First-principles data

r²SCAN+rVV10 run on ordered GeSe0.75S0.25 (P-1), Sn_{Se} defect, alloy with ordered site occupancy, 2i crystallographic site with 3 adjacent germanium atoms, 2.57 Å away on average finished: N_unpaired (q = +4) = 0.0, N_unpaired (q = +2) = 0.0, N_unpaired (q = 0) = 0.0
r2SCAN meta-GGA run on zircon-type ZrSiO4, Ca_{Zr} defect finished: N_unpaired (q = 0) = 0.0, N_unpaired (q = -1) = 1, N_unpaired (q = -2) = 0.0
r2SCAN meta-GGA run on zincblende zinc monosulfide, Pt_{i} defect (remark: the spin is unsure; a lower state may be missing) finished: N_unpaired (q = +2) = 0.0, N_unpaired (q = +1) = 1, N_unpaired (q = 0) = 0.0, on-site magnetic moment of Pt in the +1 charge state, integrated over the PAW sphere = 0.38 Bohr magnetons
r2SCAN meta-GGA run on calcium difluoride (CaF2) (Fm-3m), Pt_{i} defect (remark: the spin is unsure; a lower state may be missing) finished: N_unpaired (q = +1) = 1, N_unpaired (q = 0) = 0.0, N_unpaired (q = -2) = 0.0, on-site magnetic moment of Pt in the +1 charge state, integrated over the PAW sphere = 0.83 Bohr magnetons
r²SCAN+rVV10 run on BiSbTe3 (P2/m), Pt_{Bi} defect, chemically ordered alloy (remark: the spin is unsure) finished: N_unpaired (q = +1) = 0.0, N_unpaired (q = 0) = 1, N_unpaired (q = -1) = 0.0, on-site magnetic moment of Pt in the 0 charge state, integrated over the PAW sphere = 0.27 Bohr magnetons
r2SCAN meta-GGA run on rhombohedral barium metatitanate, Li_{i} defect (remark: a lower state may be missing) finished: N_unpaired (q = +1) = 0.0, N_unpaired (q = 0) = 1
r2SCAN meta-GGA run on MgAl2O4 spinel (Fd-3m), Ca on Mg's site finished: N_unpaired (q = +1) = 1, N_unpaired (q = 0) = 0.0
r2SCAN meta-GGA run on Y3Al5O12 garnet, Cd_{Y} defect finished: N_unpaired (q = 0) = 1, N_unpaired (q = -1) = 0.0
r2SCAN meta-GGA run on ordered ZnSe0.25S0.75 (P-43m), Fe_{Zn} defect, chemically ordered alloy finished: N_unpaired (q = +1) = 5, N_unpaired (q = 0) = 4, N_unpaired (q = -1) = 3, on-site magnetic moment of Fe in the +1 charge state, integrated over the PAW sphere = 3.75 Bohr magnetons, on-site magnetic moment of Fe in the 0 charge state, integrated over the PAW sphere = 3.43 Bohr magnetons, on-site magnetic moment of Fe in the -1 charge state, integrated over the PAW sphere = 2.70 Bohr magnetons
r²SCAN+rVV10 run on cristobalite-like germanium(IV) selenide (I-42d), Bi_{Se} defect finished: N_unpaired (q = +1) = 0.0, N_unpaired (q = 0) = 1, N_unpaired (q = -1) = 0.0, on-site magnetic moment of Bi in the 0 charge state, integrated over the PAW sphere = 0.50 Bohr magnetons
r2SCAN meta-GGA run on trigonal lithium metaniobate, Ag_{Nb} defect (remark: the spin is unsure) finished: N_unpaired (q = +6) = 2, N_unpaired (q = +4) = 2, N_unpaired (q = +3) = 1, N_unpaired (q = 0) = 0.0, N_unpaired (q = -1) = 1, N_unpaired (q = -3) = 1
r2SCAN meta-GGA run on IGZO (ZnInGaO4) (R3m), Sr_{Ga} defect finished: N_unpaired (q = +1) = 0.0
r2SCAN meta-GGA run on tetraboron carbide (B4C) (Cm), Pt_{i} defect (remark: the spin is unsure; a lower state may be missing) finished: N_unpaired (q = +2) = 0.0, N_unpaired (q = +1) = 1, N_unpaired (q = 0) = 0.0, N_unpaired (q = -2) = 0.0, on-site magnetic moment of Pt in the +1 charge state, integrated over the PAW sphere = 0.27 Bohr magnetons
r2SCAN meta-GGA run on ordered Mg0.125Zn0.875Se (F-43m), Hf_{Mg} defect, chemically ordered alloy (remark: the spin is unsure) finished: N_unpaired (q = +2) = 0.0, N_unpaired (q = +1) = 1
r²SCAN+rVV10 run on ordered Ga0.5Al0.5Sb (P-4m2), Pt_{Ga} defect, chemically ordered alloy (remark: the spin is unsure) finished: N_unpaired (q = -2) = 1, on-site magnetic moment of Pt in the -2 charge state, integrated over the PAW sphere = 0.26 Bohr magnetons
r2SCAN meta-GGA run on GaAl3P4 (P-43m), Zr on Ga's site, an ordered alloy finished: N_unpaired (q = +1) = 0.0, N_unpaired (q = 0) = 1